{"compound": "B2 RhGa (1 1 0) surface", "space_group": "Pm-3m, No. 221", "method": "r2SCAN", "work function [eV]": 4.93}